With r²SCAN ΔSCF on r²SCAN+rVV10 geometries, we obtain for a surface Si atom (bonded to 3 Si, and to Sn of the adsorbate; 0.3 Å below the adsorbate-free surface's top heavy atom) beside reacted SnCl4 (split into Cl2Sn (on Si) and 2 × Cl (on Si)) on bare Si(100), with buckled dimers (p(2×2)) (coverage 0.85 per nm²) (remark: its lab check passed, but had no case like this; other products may be lower) a Si 2p3/2 core-electron binding energy (CEBE) from the adsorbate-free substrate's vacuum level on a scale anchored to one measured line of 104.38 eV, a XPS chemical shift of Si 2p3/2 from the substrate component of 0.13 eV, an initial-state contribution to the substrate-referenced silicon 2p3/2 binding-energy shift of 0.20 eV and a final-state (screening) contribution to the Si 2p3/2 binding energy shift from the substrate line of -0.07 eV.